DFT results

Q: What does SCAN give for LiMgInO3(010) surface (#44) (6.4 Å film) (remark: doubtful: it includes the strain energy of another functional's geometry)?
A: The specific surface energy is 1.0 J/m^2.

Q: What does r2SCAN+rVV10 give for scheelite-type CaMoO4(001) surface (8.5 Å film) (remark: doubtful: it includes the strain energy of another functional's geometry)?
A: The specific surface energy is 0.7 J/m^2.

Task: estimate the WC result for the (100) surface of Sr2Pt4Si3 (I-4m2) (6.2 Å film) (remark: doubtful: it includes the strain energy of another functional's geometry).
Answer: specific surface energy 1.3 J/m^2

Q: What does WC give for SrLaAgSTe2(010) surface (#63) (21.6 Å film) (remark: doubtful: it includes the strain energy of another functional's geometry)?
A: The specific surface energy is 0.6 J/m^2.

Q: What does LDA give for Y8Zn2In(010) surface (#12) (7.7 Å film) (remark: doubtful: it includes the strain energy of another functional's geometry)?
A: The specific surface energy is 1.2 J/m^2.

Task: estimate the HSE06 result for PdAu4Ag3(100) surface (#139) (4.0 Å film) (remark: doubtful: it includes the strain energy of another functional's geometry).
Answer: specific surface energy 1.0 J/m^2

Task: estimate the HISS result for the (10-10) surface of Sc2Co3Si (P63/mmc) (8.6 Å film) (remark: doubtful: it includes the strain energy of another functional's geometry).
Answer: specific surface energy 0.0 J/m^2

Q: What does r2SCAN give for PtZn3(100) surface (#139) (7.6 Å film)?
A: The specific surface energy is 1.3 J/m^2.

Q: What does PET-OMat-S (machine-learned potential) give for the (11-20) surface of Ni2AgAl3 (P3m1) (6.9 Å film)?
A: The specific surface energy is 1.2 J/m^2.

In the lab, SiC (phase not stated) shows a mean surface energy of 2.8 J/m² (ceramic).
Task: estimate the r2SCAN result for SiC(010) surface (#38) (12.6 Å film).
Answer: specific surface energy 2.5 J/m^2

Task: estimate the r2SCAN result for KNa2P(100) surface (#59) (14.7 Å film).
Answer: specific surface energy 0.5 J/m^2

Task: estimate the r2SCAN result for ScNi2Al2(100) surface (#129) (3.8 Å film).
Answer: specific surface energy 1.6 J/m^2

Task: estimate the r2SCAN result for Ni5Ga2Sb(100) surface (#139) (3.7 Å film).
Answer: specific surface energy 1.4 J/m^2

Q: What does HSE06 give for In2PAs(110) surface (#123) (13.9 Å film) (remark: doubtful: it includes the strain energy of another functional's geometry)?
A: The specific surface energy is 0.4 J/m^2.

Task: estimate the HSE06 result for Co5Pd3(11-20) surface (#156) (3.9 Å film) (remark: doubtful: it includes the strain energy of another functional's geometry).
Answer: specific surface energy 1.6 J/m^2

Task: estimate the EAM (force field) result for TiCu2Al(10-10) surface (#194) (3.5 Å film).
Answer: specific surface energy 1.7 J/m^2